Computed values

We ran r2SCAN on Y2PdAl8 (P4/mmm) and found that its elastic stiffness constant C11 is 194 GPa, its elastic stiffness constant C12 is 27.2 GPa, its elastic stiffness constant C13 is 45.3 GPa, its elastic stiffness constant C33 is 187 GPa, its elastic stiffness constant C44 is 66.7 GPa and its elastic stiffness constant C66 is 58.2 GPa.